## AlIrOsHf in F-43m
GGA-PBEsol results
remark: doubtful
electron effective mass m*: 0.35 m_0

## ZrTiSi2 in Amm2
GGA-PBEsol results
cell volume per atom: 16 Å3/atom

## Pd3Ni3Ti2 in C222
PET-OMat-S (machine-learned potential) results
E_form: -0.5 eV/atom

## LiTiNO in P-6m2
MACE-MPA-0 (machine-learned potential) results
lowest optical-branch frequency at the BZ center (negative for an imaginary mode): -195.3 cm⁻¹

## AlIn3ScN5 in R3m, +1% uniaxial deformation along [1-100]
GGA-PBEsol results
lowest optical-branch frequency at the BZ center (negative for an imaginary mode): 53.38 cm⁻¹

## SnTiS2Se2 in P3m1, at 6 GPa
TPSSh results
theoretical minimum direct band gap: 0.507 eV

## HfNbWAl9 in Fmm2
HSE results
theoretical bandgap: 0.0 eV

## BeCu2Br4 in I-42m
PBEsol+D3(BJ) results
remark: doubtful: it includes the strain energy of another functional's geometry
E_form: -0.7 eV/atom

## Ga2Al2SbAs3 in Pmm2
MGGAC results
electron effective mass m*: 0.18 m_0

## RuVNb in Cm
MACE-MPA-0 (machine-learned potential) results
cell volume per atom: 15 Å3/atom

## PbO2 in Fm-3m
HSE results
DOS within ~0.2 eV of EF: 0.153 states/eV per atom
average Fermi velocity: 2.157 10⁵ m/s
energy difference ΔE with respect to the Pnnm phase: 173.1 meV per atom

## Pt3YP in P4mm
HSE results
bulk modulus B: 184 GPa